HfCl4 adsorbate on a clean NiSi(010) substrate, space group Pnma (No. 62, standard setting), b shortest (0.89 intact molecules per nm²) was studied in vdW-DF2 (remark: the thin slab distorts; the surface is metastable, as it has a lower form), where its shortest bond from adsorbate Hf to surface Ni equals 2.64 Å.